Calculated properties

Within SOGGA, Sn3Ge5S8 in Cm (Cm order with 12% unlike pairs) (remark: doubtful: it includes the strain energy of another functional's geometry) is found to have an E − E(Cm order, 25% unlike pairs) of -0.022 meV per atom.